Calculated properties

Compound, Case, Method, Remark, ΔE relative to the polar Pca2_1 film [meV per formula unit]
"HfO2 (monoclinic, P21/c)", "clamped to the polar phase's (011) plane at -2% biaxial strain, in its own lowest orientation", HSE06 on r2SCAN+rVV10 geometries, not checked against measurements, -85.7